Relaxed structures from a DFT study of these cases:
- an As dangling bond (backed by three Ga) with added F near the interface of HfO2 on GaAs(110)
- an As dangling bond (backed by three Ga) near the interface of HfO2 on GaAs(110)

They can include metastable forms and reference structures, such as a clean host or a free molecule. Learned potentials proposed many of the starting structures, and made any amorphous part.

A periodic cell (As48FGa48H3Hf39O78, charge -2), relaxed in HSE06:
217
Lattice="11.3358 0 0 0 12.0234 0 -0.0142 0.5917 27.5038" pbc="T T T"
As 7.062 0.114 0.025
Ga 8.192 2.294 0.075
As 1.294 0.113 0.333
As 6.886 4.396 0.259
Ga 2.874 2.048 0.45
As 1.381 4.037 0.447
Ga 8.718 10.373 0.471
Ga 8.527 6.158 0.624
As 7.353 8.311 0.638
Ga 2.697 10.15 0.566
As 1.324 8.078 0.726
Ga 2.669 6.033 0.786
Ga 5.892 0.192 2.234
As 9.829 2.182 2.202
Ga 0.044 0.238 2.415
As 4.343 2.123 2.432
Ga 5.7 4.184 2.413
As 4.346 10.247 2.379
Ga 0.009 4.08 2.453
As 4.352 6.215 2.509
Ga 5.736 8.244 2.506
As 9.984 6.138 2.559
As 9.984 10.252 2.555
Ga 11.287 8.204 2.702
Ga 8.563 2.164 4.341
As 1.461 0.219 4.441
As 7.12 0.176 4.392
As 1.495 4.154 4.413
As 7.117 4.154 4.428
Ga 2.906 10.248 4.413
Ga 2.957 2.164 4.456
Ga 2.89 6.189 4.494
Ga 8.517 6.159 4.513
As 7.142 8.2 4.501
Ga 8.539 10.225 4.521
As 1.503 8.215 4.562
Ga 5.734 0.182 6.424
As 9.958 2.187 6.401
Ga 0.071 4.173 6.412
As 4.289 10.218 6.447
Ga 0.063 0.2 6.477
As 4.308 2.172 6.492
Ga 5.723 4.172 6.46
As 4.31 6.185 6.497
As 9.983 6.184 6.473
Ga 0.064 8.201 6.548
Ga 5.708 8.209 6.486
As 9.989 10.207 6.502
As 1.49 4.185 8.4
As 7.161 12.193 8.424
As 1.44 0.191 8.514
Ga 2.89 2.168 8.504
Ga 8.569 2.189 8.465
As 7.132 4.182 8.462
Ga 2.906 6.19 8.526
Ga 8.551 6.188 8.472
As 1.49 8.193 8.533
As 7.143 8.209 8.469
Ga 2.882 10.229 8.481
Ga 8.589 10.197 8.522
Ga 0.086 4.181 10.39
Ga 5.758 12.212 10.438
As 4.298 2.156 10.506
As 9.97 2.208 10.501
Ga 5.689 4.174 10.466
As 4.317 6.214 10.535
As 9.956 6.167 10.465
Ga 0.06 8.147 10.536
Ga 5.698 8.241 10.457
As 4.266 10.231 10.492
As 10.019 10.179 10.53
Ga 0.051 12.232 10.578
As 1.599 4.171 12.292
Ga 8.414 6.225 12.393
As 7.315 12.229 12.362
As 7.082 4.19 12.461
As 7.061 8.245 12.457
Ga 8.593 10.148 12.536
Ga 2.753 10.185 12.487
Ga 2.961 2.128 12.609
Ga 8.618 2.307 12.601
Ga 2.984 6.156 12.647
As 1.456 8.11 12.556
As 1.43 12.223 12.623
Ga 5.624 12.049 14.031
Ga 0.055 4.387 14.113
As 9.74 6.199 14.397
Ga 11.178 8.188 14.415
As 4.103 10.183 14.438
Ga 5.68 4.184 14.487
Ga 5.651 8.249 14.494
As 4.349 2.068 14.623
As 10.061 2.421 14.606
Ga 11.195 12.334 14.598
As 4.302 6.196 14.726
As 9.872 10.254 14.653
O 1.232 5.098 15.323
H 6.63 8.431 15.694
O 6.261 11.385 15.751
F 7.535 1.619 15.877
O 6.96 4.296 15.933
O 0.397 8.018 16.303
O 0.148 0.651 16.527
Hf 8.303 5.654 16.709
Hf 1.509 6.216 16.796
Hf 4.42 11.824 16.781
O 8.635 7.934 17.186
Hf 7.499 11.938 17.163
O 8.947 3.845 17.34
Hf 10.234 9.092 17.31
O 6.491 6.368 17.445
O 3.103 1.132 17.526
Hf 6.921 2.895 17.495
O 2.675 10.686 17.457
O 5.838 1.125 17.596
Hf 10.425 2.408 17.559
O 3.157 7.421 17.586
O 2.853 4.88 17.665
O 5.08 3.781 17.809
O 9.02 10.707 17.766
O 0.125 5.462 17.941
Hf 4.596 5.912 17.949
O 8.722 1.385 17.99
O 5.227 10.421 18.109
Hf 1.29 12.178 18.075
O 1.104 2.489 18.172
Hf 3.18 2.995 18.378
Hf 3.485 9.199 18.496
O 8.688 5.997 18.721
O 0.088 10.373 18.656
Hf 7.399 7.605 18.881
O 10.589 7.906 19.012
O 10.9 0.952 19.136
O 5.182 7.823 19.217
O 7.268 11.799 19.28
O 7.131 3.247 19.61
Hf 10.514 5.881 19.597
Hf 9.317 11.797 19.572
O 10.429 3.508 19.683
O 4.844 5.27 19.933
O 2.052 8.884 19.883
O 7.549 9.299 19.883
O 1.95 0.71 20.018
O 4.33 2.141 20.042
O 2.228 3.752 20.042
Hf 5.997 10.502 20.072
O 3.848 10.459 20.228
Hf 0.701 2.386 20.441
Hf 0.084 9.11 20.352
O 7.195 6.825 20.765
Hf 8.748 3.387 20.884
Hf 5.52 3.49 20.894
O 8.918 1.279 20.957
O 0.626 6.368 21.009
O 10.105 10.583 21.02
Hf 3.52 0.554 21.221
O 9.355 5.3 21.19
Hf 5.199 6.877 21.176
Hf 2.24 5.156 21.543
O 3.243 7.067 21.494
O 5.502 11.947 21.464
O 10.001 8.032 21.674
O 5.201 8.895 21.776
Hf 3.043 9.188 21.767
O 0.078 1.297 22.101
O 0.893 3.684 22.122
O 7.182 4.356 22.082
O 4.08 4.269 22.2
O 1.062 8.941 22.246
Hf 8.143 6.311 22.506
O 2.872 1.834 22.584
O 5.906 2.285 22.6
O 3.058 11.083 22.623
O 7.941 11.234 22.557
Hf 9.242 9.649 22.737
O 9.266 2.983 22.824
Hf 9.545 0.845 22.902
Hf 0.164 7.241 23.036
O 5.851 6.566 23.109
O 7.707 8.379 23.223
Hf 6.319 12.285 23.277
O 1.717 5.888 23.359
O 9.951 6.063 23.579
Hf 0.91 2.387 23.724
Hf 5.777 8.688 23.804
O 10.244 11.134 23.778
Hf 4.183 3.042 23.892
O 3.52 8.824 23.919
Hf 7.565 3.235 23.965
O 7.849 1.24 24.142
O 10.217 8.587 24.195
O 5.564 10.642 24.199
O 7.771 5.383 24.434
O 4.64 0.996 24.454
O 10.682 1.449 24.641
Hf 3.47 11.449 24.562
O 3.961 5.086 24.715
O 1.74 12.466 24.701
O 2.4 3.236 24.801
O 5.869 3.592 24.933
O 0.148 4.26 24.927
Hf 5.769 5.738 25.105
O 0.887 7.292 25.157
Hf 9.776 5.131 25.342
Hf 2.004 5.262 25.259
O 0.969 9.865 25.37
Hf 0 11.698 25.401
O 5.697 7.68 25.483
Hf 2.564 8.555 25.648
O 8.77 3.437 25.774
Hf 10.75 8.593 26.07
O 3.446 10.328 26.299
O 3.12 6.783 26.413
O 9.749 6.791 26.571
O 10.017 10.449 26.6
H 3.906 2.618 26.788
H 6.446 8.819 26.938

A periodic cell (As48FGa48H3Hf39O78, charge -1, net moment 1 μB), relaxed in HSE06:
217
Lattice="11.3358 0 0 0 12.0234 0 -0.0142 0.5917 27.5038" pbc="T T T"
Ga 8.199 2.263 0.082
As 1.239 0.092 0.305
As 6.887 4.362 0.274
Ga 2.823 2.032 0.437
As 1.323 4.026 0.438
Ga 8.687 10.357 0.47
Ga 8.503 6.143 0.627
Ga 2.65 10.141 0.57
As 1.28 8.068 0.719
As 7.329 8.296 0.651
Ga 2.62 6.019 0.792
Ga 5.841 0.167 2.197
As 9.802 2.159 2.183
Ga 0.004 0.21 2.402
As 4.29 2.096 2.419
Ga 5.652 4.154 2.404
As 4.301 10.221 2.371
Ga 11.306 4.061 2.465
As 4.308 6.186 2.506
Ga 5.691 8.217 2.504
As 9.947 6.115 2.565
As 9.945 10.228 2.552
Ga 11.243 8.18 2.702
As 7.069 0.144 4.348
Ga 8.508 2.133 4.296
As 1.419 0.184 4.426
Ga 2.909 2.132 4.45
As 1.451 4.124 4.427
As 7.066 4.121 4.416
Ga 2.86 10.212 4.404
Ga 8.464 6.124 4.509
Ga 2.845 6.157 4.496
As 7.093 8.166 4.5
Ga 8.485 10.194 4.508
As 1.457 8.181 4.557
As 9.913 2.149 6.334
Ga 5.678 0.14 6.373
Ga 0.018 4.14 6.428
Ga 5.672 4.139 6.447
As 4.243 10.172 6.431
Ga 0.006 0.155 6.455
As 4.262 2.135 6.48
As 4.261 6.146 6.5
As 9.922 6.144 6.475
Ga 0.002 8.157 6.534
Ga 5.662 8.165 6.486
As 9.93 10.164 6.49
Ga 8.499 2.147 8.352
As 1.437 4.146 8.43
Ga 2.817 10.165 8.449
As 7.1 12.144 8.362
Ga 2.829 2.127 8.481
As 7.07 4.143 8.454
Ga 2.855 6.146 8.53
Ga 8.501 6.143 8.483
As 1.431 8.138 8.513
As 7.077 8.157 8.485
Ga 8.529 10.146 8.511
As 1.398 12.163 8.484
As 9.958 2.15 10.322
Ga 5.636 12.131 10.327
Ga 0.051 4.139 10.445
Ga 5.598 4.149 10.447
As 4.222 2.111 10.486
As 9.931 6.125 10.473
Ga 0.05 8.1 10.545
Ga 5.615 8.17 10.469
As 9.993 10.12 10.506
As 4.169 10.164 10.474
Ga 0.017 12.169 10.545
As 4.205 6.158 10.581
Ga 8.469 2.168 12.246
As 7.234 12.104 12.168
As 1.486 4.085 12.444
As 7.036 4.122 12.403
Ga 8.388 6.145 12.384
As 7.039 8.177 12.435
Ga 8.565 10.076 12.495
Ga 2.71 10.169 12.516
Ga 2.894 2.069 12.594
As 1.435 8.077 12.587
As 1.327 12.195 12.651
Ga 2.917 6.088 12.786
Ga 5.656 12.058 13.919
As 9.889 2.319 14.16
Ga 0.027 4.491 14.382
As 9.657 6.223 14.444
Ga 11.17 8.177 14.444
As 4.147 10.191 14.421
As 4.359 2.036 14.55
Ga 5.736 4.129 14.497
Ga 5.697 8.245 14.497
Ga 11.018 12.252 14.632
As 9.762 10.169 14.664
As 4.406 6.164 14.774
O 1.297 5.649 15.132
O 6.444 11.665 15.598
H 6.654 8.504 15.706
O 7.026 4.132 15.94
F 0.164 3.508 16.175
O 0.413 8.151 16.337
O 0.096 0.676 16.503
Hf 4.385 11.948 16.625
Hf 8.319 5.617 16.741
Hf 1.585 6.403 16.83
O 8.653 7.916 17.223
Hf 10.219 9.095 17.349
O 8.974 3.826 17.389
O 6.535 6.315 17.432
Hf 7.269 11.673 17.354
O 3.106 1.219 17.475
O 5.86 1.209 17.468
Hf 10.447 2.407 17.511
O 2.74 10.785 17.489
O 8.525 1.337 17.56
Hf 6.954 2.881 17.601
O 2.869 4.946 17.643
O 3.246 7.537 17.617
O 5.096 3.815 17.844
O 5.377 10.537 17.804
O 8.987 10.687 17.804
O 0.205 5.634 17.97
Hf 4.632 5.947 17.961
Hf 1.306 12.239 18.06
O 1.141 2.429 18.271
Hf 3.208 3.062 18.367
Hf 3.716 9.342 18.479
O 0.023 10.481 18.727
O 8.722 5.988 18.752
Hf 7.421 7.587 18.919
O 10.809 1.013 19.083
O 10.64 7.974 19.067
O 5.272 7.77 19.222
O 7.305 11.819 19.469
Hf 10.56 5.933 19.616
Hf 9.391 11.729 19.57
O 7.157 3.223 19.659
O 10.464 3.554 19.682
O 2.151 9.103 19.868
O 7.68 9.286 19.879
O 1.92 0.65 20.025
O 4.321 2.17 20.044
O 2.249 3.799 20.036
O 4.899 5.247 19.97
O 4.205 10.392 20.223
Hf 0.724 2.431 20.413
Hf 0.159 9.19 20.384
Hf 6.293 10.523 20.605
O 7.24 6.838 20.821
Hf 8.793 3.423 20.899
Hf 5.526 3.476 20.946
O 8.969 1.287 20.952
O 0.663 6.387 21.042
O 10.121 10.64 21.103
Hf 3.492 0.604 21.238
O 9.396 5.322 21.222
Hf 5.252 6.827 21.226
O 3.284 7.086 21.453
Hf 2.268 5.177 21.561
O 5.436 12.134 21.591
O 10.057 8.08 21.687
Hf 3.122 9.182 21.737
O 5.28 8.847 21.869
O 0.169 1.299 22.08
O 0.921 3.699 22.12
O 7.218 4.342 22.1
O 4.105 4.281 22.242
O 1.143 8.932 22.24
O 7.521 10.863 22.327
O 2.896 1.869 22.603
Hf 8.165 6.271 22.565
O 3.073 11.075 22.572
O 5.928 2.331 22.705
Hf 9.187 9.598 22.737
Hf 9.675 0.917 22.846
O 9.315 3.006 22.836
Hf 0.191 7.26 23.052
O 5.866 6.521 23.161
O 7.739 8.28 23.328
O 1.773 5.913 23.382
Hf 6.26 12.28 23.386
O 9.979 6.074 23.616
Hf 0.965 2.409 23.731
O 10.017 11.161 23.8
Hf 5.802 8.659 23.892
O 3.528 8.852 23.949
O 7.909 1.15 24.023
Hf 4.221 3.047 23.952
Hf 7.584 3.191 23.975
O 10.243 8.614 24.182
O 5.544 10.613 24.298
O 4.6 0.96 24.484
O 7.804 5.324 24.463
O 10.724 1.454 24.601
Hf 3.43 11.384 24.557
O 1.72 12.426 24.673
O 2.425 3.225 24.839
O 3.999 5.051 24.78
O 0.179 4.241 24.897
O 5.917 3.549 25.002
Hf 5.811 5.693 25.166
O 0.87 7.287 25.167
Hf 2.022 5.256 25.278
O 0.944 9.872 25.345
Hf 9.805 5.092 25.361
Hf 11.297 11.675 25.388
O 5.69 7.629 25.544
Hf 2.537 8.544 25.662
O 8.804 3.379 25.775
Hf 10.721 8.574 26.078
O 3.407 10.313 26.314
O 3.095 6.775 26.42
O 9.729 6.777 26.566
O 9.997 10.431 26.596
H 3.878 2.594 26.795
H 6.417 8.82 26.957
As 7.028 0.689 27.499

A periodic cell (As48FGa48H3Hf39O78, charge -1, net moment 1 μB), relaxed in HSE06:
217
Lattice="11.3358 0 0 0 12.0234 0 -0.0142 0.5917 27.5038" pbc="T T T"
As 7.052 0.116 0.023
Ga 8.182 2.294 0.075
As 1.286 0.115 0.334
As 6.879 4.397 0.261
Ga 2.861 2.051 0.449
As 1.369 4.039 0.448
Ga 8.708 10.374 0.464
Ga 8.516 6.162 0.621
As 7.342 8.314 0.638
Ga 2.688 10.15 0.565
As 1.317 8.079 0.728
Ga 2.659 6.033 0.785
Ga 5.879 0.196 2.229
As 9.818 2.186 2.201
Ga 0.032 0.242 2.411
As 4.332 2.128 2.431
Ga 11.331 4.085 2.448
Ga 5.687 4.188 2.408
As 4.335 10.253 2.38
As 4.343 6.22 2.507
Ga 5.724 8.25 2.502
As 9.973 6.144 2.557
As 9.973 10.257 2.552
Ga 11.276 8.21 2.697
Ga 8.55 2.171 4.333
As 1.449 0.227 4.44
As 7.109 0.184 4.388
Ga 2.943 2.172 4.45
As 1.484 4.163 4.408
As 7.106 4.162 4.425
Ga 2.894 10.256 4.407
Ga 2.877 6.198 4.484
Ga 8.504 6.168 4.505
As 7.132 8.21 4.499
Ga 8.528 10.234 4.514
As 1.491 8.224 4.559
Ga 5.723 0.19 6.416
As 9.948 2.198 6.393
Ga 0.059 4.184 6.402
Ga 5.712 4.181 6.449
As 4.278 10.229 6.444
Ga 0.053 0.208 6.472
As 4.298 2.183 6.487
As 4.301 6.197 6.488
As 9.971 6.197 6.468
Ga 0.055 8.21 6.541
Ga 5.699 8.219 6.478
As 9.978 10.219 6.498
As 7.149 0.182 8.419
Ga 8.561 2.195 8.449
As 1.483 4.199 8.388
As 1.433 0.203 8.512
Ga 2.882 2.177 8.496
As 7.123 4.194 8.453
Ga 2.902 6.199 8.512
Ga 8.544 6.198 8.463
As 1.48 8.207 8.53
As 7.133 8.225 8.466
Ga 2.878 10.235 8.476
Ga 8.583 10.208 8.516
Ga 0.087 4.189 10.38
Ga 5.754 12.215 10.438
As 4.288 2.166 10.501
As 9.969 2.222 10.48
Ga 5.69 4.174 10.46
As 4.316 6.225 10.519
As 9.951 6.18 10.456
Ga 0.059 8.153 10.534
Ga 5.698 8.248 10.454
As 4.253 10.246 10.496
As 10.013 10.195 10.527
Ga 0.056 12.235 10.579
As 1.608 4.178 12.276
As 7.088 4.197 12.45
Ga 8.42 6.228 12.386
As 7.316 12.24 12.354
As 7.062 8.256 12.454
Ga 2.748 10.185 12.494
Ga 8.598 10.15 12.538
Ga 2.964 2.131 12.618
Ga 8.635 2.303 12.584
Ga 2.998 6.158 12.634
As 1.454 8.116 12.553
As 1.415 12.241 12.638
Ga 5.641 12.027 14.04
Ga 0.066 4.417 14.109
As 9.736 6.209 14.393
Ga 11.19 8.178 14.425
As 4.107 10.182 14.435
Ga 5.702 4.173 14.495
Ga 5.657 8.246 14.494
As 4.376 2.068 14.606
As 10.077 2.439 14.574
As 9.874 10.244 14.648
Ga 11.179 12.32 14.636
As 4.32 6.192 14.696
O 1.249 5.13 15.306
H 6.624 8.429 15.701
O 6.272 11.379 15.753
F 7.559 1.614 15.877
O 6.971 4.29 15.93
O 0.4 8.017 16.303
O 0.148 0.65 16.531
Hf 8.309 5.659 16.72
Hf 1.512 6.213 16.814
Hf 4.432 11.815 16.796
O 8.639 7.924 17.186
Hf 7.51 11.935 17.171
O 8.955 3.842 17.338
Hf 10.238 9.083 17.324
O 6.495 6.36 17.444
O 3.108 1.131 17.512
Hf 6.929 2.892 17.502
O 2.685 10.681 17.462
O 5.846 1.123 17.593
Hf 10.434 2.419 17.598
O 3.164 7.412 17.579
O 2.86 4.872 17.662
O 5.087 3.777 17.804
O 9.029 10.703 17.762
O 0.119 5.447 17.937
O 8.73 1.383 17.996
Hf 4.605 5.903 17.965
O 5.236 10.417 18.113
Hf 1.298 12.172 18.079
O 1.115 2.48 18.175
Hf 3.188 2.988 18.385
Hf 3.493 9.189 18.503
O 8.691 5.992 18.726
O 0.096 10.367 18.658
Hf 7.397 7.599 18.891
O 10.598 7.898 19.012
O 10.909 0.946 19.144
O 5.186 7.813 19.218
O 7.275 11.792 19.281
O 7.136 3.242 19.612
Hf 10.518 5.874 19.604
Hf 9.324 11.791 19.581
O 10.435 3.493 19.678
O 4.852 5.263 19.934
O 2.058 8.876 19.883
O 7.558 9.295 19.883
O 1.961 0.704 20.015
O 4.338 2.136 20.04
O 2.233 3.748 20.045
Hf 6.004 10.497 20.083
O 3.857 10.448 20.23
Hf 0.091 9.102 20.36
Hf 0.713 2.376 20.456
O 7.198 6.818 20.769
Hf 8.751 3.38 20.892
Hf 5.526 3.481 20.904
O 8.924 1.272 20.959
O 0.631 6.363 21.007
O 10.112 10.576 21.022
Hf 3.527 0.55 21.229
O 9.362 5.292 21.191
Hf 5.202 6.866 21.189
Hf 2.242 5.151 21.548
O 3.246 7.061 21.494
O 5.506 11.943 21.467
O 10.007 8.027 21.673
O 5.208 8.886 21.779
Hf 3.049 9.182 21.774
O 0.082 1.292 22.108
O 0.892 3.681 22.125
O 7.187 4.35 22.085
O 4.087 4.269 22.201
O 1.068 8.935 22.248
Hf 8.147 6.305 22.513
O 2.874 1.835 22.579
O 5.908 2.279 22.602
O 3.062 11.079 22.625
O 7.941 11.227 22.555
Hf 9.243 9.643 22.739
O 9.268 2.976 22.828
Hf 9.546 0.838 22.908
Hf 0.166 7.237 23.042
O 5.855 6.559 23.115
O 7.711 8.371 23.225
Hf 6.321 12.279 23.284
O 1.719 5.884 23.362
O 9.954 6.056 23.58
Hf 0.906 2.387 23.735
Hf 5.781 8.684 23.81
O 10.244 11.127 23.78
Hf 4.184 3.039 23.895
O 3.522 8.818 23.92
Hf 7.569 3.23 23.973
O 7.852 1.233 24.147
O 10.219 8.581 24.195
O 5.564 10.638 24.203
O 7.774 5.378 24.439
O 4.64 0.993 24.455
O 10.679 1.444 24.645
Hf 3.468 11.448 24.566
O 3.963 5.082 24.717
O 1.739 12.465 24.703
O 2.402 3.232 24.804
O 5.871 3.587 24.936
O 0.149 4.252 24.926
Hf 5.77 5.732 25.111
O 0.886 7.286 25.16
Hf 9.779 5.127 25.346
Hf 2.006 5.259 25.262
O 0.968 9.861 25.371
Hf -0.001 11.693 25.404
O 5.697 7.675 25.486
Hf 2.564 8.552 25.648
O 8.771 3.434 25.78
Hf 10.748 8.59 26.072
O 3.443 10.326 26.302
O 3.118 6.78 26.416
O 9.743 6.79 26.573
O 10.013 10.445 26.601
H 3.9 2.622 26.794
H 6.433 8.82 26.941

A periodic cell (As48FGa48H4Hf39O78, charge +1), relaxed in r2SCAN:
218
Lattice="11.3358 0 0 0 12.0234 0 -0.0142 0.5917 27.5038" pbc="T T T"
Ga 8.189 2.271 0.087
As 1.222 0.111 0.301
As 6.875 4.37 0.284
Ga 2.788 2.06 0.42
As 1.283 4.049 0.424
Ga 8.673 10.375 0.467
Ga 8.474 6.165 0.618
As 7.312 8.322 0.646
Ga 2.619 10.148 0.559
As 1.261 8.078 0.715
Ga 2.595 6.031 0.795
Ga 5.793 0.186 2.034
As 9.792 2.177 2.203
As 4.275 10.24 2.346
Ga 11.328 0.231 2.398
As 4.265 2.123 2.392
Ga 5.631 4.176 2.398
Ga 11.279 4.092 2.45
As 4.289 6.206 2.503
Ga 5.669 8.24 2.487
As 9.922 6.141 2.553
As 9.935 10.255 2.558
Ga 11.222 8.198 2.684
As 7.047 0.167 4.142
Ga 8.476 2.163 4.297
As 1.405 0.212 4.429
Ga 2.874 2.178 4.418
As 1.427 4.162 4.411
As 7.063 4.156 4.405
Ga 2.812 10.218 4.369
Ga 2.844 6.188 4.499
Ga 8.463 6.158 4.5
As 7.088 8.195 4.479
Ga 8.458 10.225 4.499
As 1.425 8.196 4.551
Ga 5.418 0.178 5.92
As 9.88 2.158 6.368
Ga -0.003 4.163 6.406
Ga 5.708 4.176 6.437
As 4.204 10.171 6.406
Ga 0.002 0.187 6.462
As 4.241 2.206 6.463
As 4.297 6.188 6.492
As 9.922 6.18 6.467
Ga 5.697 8.211 6.469
Ga 11.324 8.205 6.539
As 9.898 10.22 6.517
F 6.982 12.067 7.081
As 1.466 4.199 8.374
Ga 2.812 10.216 8.448
Ga 2.822 2.162 8.475
Ga 8.637 2.286 8.493
As 7.094 4.184 8.47
Ga 2.89 6.193 8.497
Ga 8.524 6.192 8.477
As 1.453 8.173 8.509
As 7.103 8.211 8.492
As 1.398 12.204 8.497
Ga 8.687 10.075 8.655
As 7.416 12.183 8.955
As 10.093 2.257 10.43
Ga 0.148 4.249 10.407
Ga 5.496 12.186 10.441
As 4.2 2.204 10.5
Ga 5.647 4.194 10.463
As 4.263 6.21 10.545
As 9.961 6.177 10.466
Ga 5.666 8.22 10.477
As 4.158 10.166 10.486
Ga 0.146 8.093 10.583
As 10.128 10.108 10.61
Ga 0.074 12.211 10.59
As 7.356 12.195 12.134
Ga 8.54 2.317 12.287
As 1.562 4.199 12.381
As 7.051 4.205 12.447
Ga 8.416 6.219 12.372
As 7.051 8.232 12.465
Ga 8.613 10.104 12.527
Ga 2.743 10.198 12.547
Ga 2.91 2.146 12.627
As 1.502 8.09 12.632
Ga 3.027 6.145 12.719
As 1.393 12.233 12.686
Ga 5.737 12.102 13.909
As 10.035 2.352 14.239
Ga 0.002 4.521 14.178
As 9.676 6.25 14.43
Ga 11.186 8.196 14.442
As 4.227 10.24 14.404
As 4.413 2.054 14.544
Ga 5.731 4.171 14.544
Ga 5.701 8.248 14.534
As 9.804 10.197 14.698
Ga 11.125 12.235 14.656
As 4.359 6.189 14.794
H 8.988 2.407 15.331
O 1.195 5.092 15.429
O 6.571 11.717 15.554
H 6.664 8.497 15.734
O 7.046 4.13 15.962
O 0.408 8.035 16.328
O 0.081 0.732 16.523
Hf 4.371 11.961 16.616
Hf 8.337 5.635 16.76
Hf 1.557 6.274 16.858
O 8.669 7.903 17.226
O 9.06 3.835 17.336
Hf 10.246 9.079 17.349
O 6.536 6.312 17.437
Hf 7.241 11.621 17.37
O 3.079 1.221 17.451
O 5.858 1.202 17.453
O 2.744 10.777 17.471
Hf 6.929 2.878 17.628
O 3.235 7.51 17.63
O 8.535 1.323 17.706
Hf 10.391 2.353 17.669
O 2.884 4.939 17.733
O 5.383 10.526 17.735
O 5.092 3.795 17.841
O 8.982 10.669 17.82
O 0.205 5.535 18.041
Hf 4.639 5.959 18.013
Hf 1.299 12.205 18.065
O 1.083 2.483 18.21
Hf 3.211 3.039 18.392
Hf 3.713 9.317 18.472
O 0.08 10.436 18.672
O 8.713 5.973 18.765
Hf 7.42 7.592 18.943
O 10.815 0.949 19.145
O 10.647 7.953 19.059
O 5.279 7.778 19.23
O 7.24 11.806 19.485
Hf 9.315 11.719 19.607
O 7.155 3.237 19.662
O 10.422 3.476 19.687
Hf 10.546 5.947 19.657
O 2.161 9.092 19.86
O 7.705 9.294 19.901
O 1.94 0.687 19.985
O 4.349 2.152 20.039
O 4.921 5.241 19.98
O 2.257 3.758 20.063
O 4.218 10.386 20.208
Hf 0.724 2.419 20.449
Hf 0.169 9.179 20.377
Hf 6.285 10.498 20.661
O 7.246 6.836 20.835
Hf 8.777 3.408 20.936
O 8.922 1.267 20.977
Hf 5.53 3.464 20.973
O 0.673 6.393 21.046
O 10.13 10.621 21.086
Hf 3.496 0.6 21.245
O 9.407 5.298 21.239
Hf 5.255 6.804 21.268
O 3.284 7.076 21.446
Hf 2.266 5.172 21.564
O 5.426 12.116 21.63
O 10.048 8.05 21.678
Hf 3.127 9.174 21.736
O 5.289 8.836 21.88
O 0.158 1.288 22.092
O 0.886 3.708 22.122
O 7.215 4.347 22.122
O 4.109 4.293 22.248
O 1.142 8.929 22.234
O 7.537 10.87 22.352
O 2.889 1.878 22.584
Hf 8.175 6.272 22.587
O 3.054 11.067 22.568
O 5.928 2.325 22.717
Hf 9.192 9.583 22.735
Hf 9.658 0.9 22.867
O 9.32 3 22.86
Hf 0.198 7.256 23.062
O 5.865 6.511 23.187
O 7.738 8.275 23.34
O 1.779 5.903 23.386
Hf 6.255 12.28 23.425
O 9.989 6.062 23.622
Hf 0.932 2.427 23.753
O 10.027 11.146 23.801
Hf 5.798 8.656 23.918
O 3.527 8.819 23.938
Hf 4.217 3.049 23.965
Hf 7.59 3.193 24.007
O 7.91 1.149 24.054
O 10.249 8.607 24.178
O 5.529 10.607 24.312
O 4.578 0.965 24.498
O 7.807 5.332 24.488
O 10.701 1.454 24.62
Hf 3.402 11.393 24.559
O 1.708 12.449 24.673
O 2.418 3.22 24.841
O 3.998 5.05 24.792
O 0.176 4.226 24.892
O 5.914 3.538 25.022
Hf 5.81 5.69 25.197
O 0.87 7.279 25.171
Hf 2.023 5.258 25.287
O 0.949 9.877 25.333
Hf 9.813 5.096 25.38
Hf 11.29 11.676 25.397
O 5.675 7.628 25.57
Hf 2.542 8.541 25.657
O 8.811 3.383 25.791
Hf 10.717 8.579 26.082
O 3.401 10.316 26.313
O 3.098 6.776 26.431
O 9.717 6.793 26.571
O 9.993 10.432 26.604
H 3.852 2.625 26.792
H 6.392 8.883 26.958
As 7.033 0.7 27.39
